First-principles data

Compound  Space group  System  Theory  Remark  Resistivity from phonons at 300 K (in the basal plane) [μΩ cm]  Resistivity from phonons at 300 K (along c) [μΩ cm]  Electron-phonon coupling constant λ  Electrons' mean free path at 300 K [nm]
Ru3W2Ta4  P-3m1  -  r2SCAN  -  65.44  40.72  0.878  2.409
SnZrHfN  P-6m2  -  r2SCAN  -  15.61  53.88  0.573  6.268
CaVB4  P6/mmm  on the lattice of CaNbB4  r2SCAN  -  24.49  59.99  0.496  4.604
NbW2Sb  P42/mmc  lattice fixed to that of Ta2NbSb  PBEsol  -  27.94  28.77  0.657  3.884
Ga2ZnSc3  P4/mmm  -  r2SCAN  -  20.46  37.38  0.176  9.220
AlNi6Hf  P4/mmm  lattice fixed to that of HfNi6Sn  r2SCAN  -  21.88  29.29  0.141  12.06
CuW  P4/mmm  lattice fixed to that of WIr  r2SCAN  -  17.43  28.35  0.803  5.538
HfWGe2Si2  P4mm  -  r2SCAN  -  16.93  32.42  0.444  9.786
Hf2AuC  R3m  on the lattice of Nb2AuC  r2SCAN  -  40.79  130.9  1.036  1.964
CuAuZr  P-6m2  -  r2SCAN  -  35.98  25.12  0.601  4.400
SnAuLi  P63/mmc  -  r2SCAN  -  22.81  19.85  0.792  6.819
ZnZrSc  P4/nmm  lattice fixed to that of ScZrAl  r2SCAN  -  53.04  116.1  0.690  2.231
Sn2Ag3Au3  P-6m2  lattice fixed to that of Ni3Ag3Sn2  PBEsol  -  7.276  5.187  0.221  19.56
InMg3  P63/mmc  -  r2SCAN  -  9.797  9.576  0.458  11.67
Ni3Ru3Ge2Si  P-62m  -  r2SCAN  doubtful  92.94  77.69  0.274  3.264
ZnAgCa4  P4/mmm  -  r2SCAN  -  20.49  14.29  0.294  10.00
Y4CNO2  I4/mmm  lattice fixed to that of Sc4CNO2  PBEsol  -  12.02  14.71  0.302  14.85
HfCo2Si2  I4/mmm  -  r2SCAN  -  18.09  7.463  0.221  11.19
Au2SrSi2  I4/mmm  lattice fixed to that of SrCu2Si2  PBEsol  -  9.819  6.043  0.231  18.02
ordered Hf0.5Ti0.5Rh3  P4/mmm  -  r2SCAN  -  13.94  13.81  0.403  6.827
Ru2Sc3Si  P4/mmm  lattice fixed to that of Sc3Ru2Ga  PBEsol  -  7.300  20.91  0.206  16.59
TiMoCAs  P-6m2  on the lattice of TiNbCAs  PBEsol  -  62.58  46.84  0.664  3.196
Ru2YGeSi  I4mm  -  r2SCAN  -  22.51  12.52  0.294  8.396
Sn2NiBaGe  I4mm  lattice fixed to that of SrNiSn2Ge  PBEsol  -  18.96  24.67  0.302  10.36